Calculated properties

We ran Meep, on r2SCAN+rVV10 on cubic Mg-Pt-Bi compound MgPtBi (F-43m) and found that its dense L/S contrast of the mask is 95.7 % and its mask-induced best-focus difference between two pitches is 6.4 nm.

When orthorhombic scandium tantalum carbide Sc₂TaC₃ (Immm) is calculated with Meep, on r2SCAN, the dense L/S contrast of the mask is 97.0 % and the mask-induced best-focus difference between two pitches is 5.4 nm.